Simulation summary

Within r2SCAN, Se substituting for Br (6-fold site) in RbLiBr2 (P4/nmm) (1 in 16) (remark: doubtful: the cell's symmetry or starting geometry may have kept it from a lower structure) is found to have an average distance from the dopant atom to the nearest neighboring atom of 2.517 Å.
Within r2SCAN+SOC, a neutral tin vacancy defect (Vac_Sn) in HfZrSn (Pnma) (24-atom supercell, referenced to the pure elements) (remark: doubtful: it includes the strain energy of another functional's geometry) is found to have an E_f of 3.74 eV.
Within HSE06, a neutral C interstitial in Ta2NbWCo8 (P3m1) (36-atom cell) is found to have an electronic density of states near the Fermi level (within about 0.4 eV) of 0.412 states/eV per atom, a spin polarisation near the Fermi level of 16.86 %, a net spin magnetic moment per cell of 50.74 Bohr magnetons and a largest on-site spin moment of 2.201 Bohr magnetons.
Ti4CuGa5 (P4/m) was studied in HSE06 (remark: doubtful: it includes the strain energy of another functional's geometry), where its formation energy per atom equals -0.46 eV/atom.
Within r2SCAN, Cu substituting for Pt in B20 PtAl (P213) (1 in 16) is found to have a unit-cell parameter a of 4.872 Å, a mean dopant–neighbour distance over the 7 closest atoms of 2.628 Å and a relative variation of the volume per atom of -0.366 %.
Within PBEsol, a neutral rhodium vacancy defect (Vac_Rh) (5-fold site) in Sr2Rh3PdGe4 (P-4m2) (supercell size: 30 atoms) is found to have an electronic density of states near the Fermi level (within about 0.4 eV) of 0.596 states/eV per atom.
Within PBEsol, Ni3Au2CuSn6 (P-3m1) is found to have an electronic density of states near the Fermi level (within about 0.4 eV) of 0.430 states/eV per atom.
Within HSE06, RhCo4Ga5 (P4/mmm) is found to have a calculated energy band gap of 0.00 eV.